Simulation summary

- TaNb3S4Se4 (space group P3m1), V substituting for Nb (site 2 of 3), 1 in 9: optB88-vdW total spin moment per cell 1.495 μB, largest atomic spin magnetic moment 0.879 μB